- IrRuLaAsP (Imm2): HSE06 (remark: doubtful: it includes the strain energy of another functional's geometry) relative energy vs. C2221 ordering -5.099 meV atom⁻¹